Calculated properties

| Crystal | Space group | Case | Method | Remark | Specific surface energy [J/m²] |
|---|---|---|---|---|---|
| AuHf4GeN2 | P-6m2 | (11-20)-oriented surface, 8.0 Å thick layer | GGA-PBEsol | - | 2.01 |
| AlNi2Mo | P4/mmm | (110)-oriented surface, 3.8 Å thick layer | WC | doubtful: it includes the strain energy of another functional's geometry | 2.18 |
| CsCrTe2 | R-3m | (11-20) surface, 8.3 Å film | MS0 | doubtful: it includes the strain energy of another functional's geometry | 0.32 |
| Hg3S2Se | Cc | (010) surface, 12.7 Å film | r²SCAN+D3(BJ)-ATM | - | 0.29 |